First-principles data

crystal  symmetry  theory  formation energy per atom [eV per atom]
FrCuSb2S4  C2/c  r2SCAN+rVV10  -0.59
BaRh2In2  Fddd, #70  r²SCAN  -0.52
CdGaIBr4  C2/m, #12  r2SCAN+rVV10  -0.82
Cu3Ag  C2/m, #12  r²SCAN  0.09
SrAuBi  P-6m2, #187  r2SCAN+rVV10  -0.78
ScAu8Ga2  P-1, #2  r²SCAN  -0.29
Cs6BaF8  Fm-3m, #225  r²SCAN  -3.09
KPu2Cl7  Cmmm, #65  r2SCAN+U  -2.38
Sc4Ni2PdZn  R-3m, #166  r²SCAN  -0.54
CeThTiN4  Cmcm  r²SCAN  -1.71
B8O  Cm, #8  r²SCAN  -0.57
HfPt4Zn2In  P4/mmm, #123  r²SCAN  -0.74